Task: estimate the PBEsol on HSE06 geometries result for Ni substituting for Mg in MgO (charge 0, spin 1, about Oh symmetry, nucleus: Mg with 6 O at 2.10 Å, 4.21 Å from the atom with the most spin, mean of 6 alike) (remark: the isotropic part lacks core polarization).
Answer: isotropic ²⁵Mg hyperfine coupling a -1.27 MHz and axial ²⁵Mg hyperfine coupling b (A∥ = a + 2b) -0.18 MHz